Simulation summary

ordered AlP0.2As0.8 (R3m), +2% isotropic strain within the (0001) plane by GFN1-xTB (tight binding) → total energy per atom referenced to zero strain 6.961 meV per atom, mean in-plane stress σ_∥ (positive = tensile) 2.504 GPa
CoAu2Cu3 (P2/m), +0.5% isotropic strain within the (001) plane by EAM (force field) → total energy per atom referenced to zero strain 0.453 meV per atom, mean in-plane stress σ_∥ (positive = tensile) 1.050 GPa
Ga2AlPAs2 (P3m1), +0.5% biaxial strain in the (0001) plane by GFN1-xTB (tight binding) → total energy per atom referenced to zero strain 0.363 meV per atom, mean in-plane stress σ_∥ (positive = tensile) 0.566 GPa
CrSi2-type tantalum digermanide, +1.5% axial strain in the [0001] direction by PET-OMat-S (machine-learned potential) → total energy per atom referenced to zero strain 2.692 meV per atom, axial stress under uniaxial loading (tensile positive) 3.535 GPa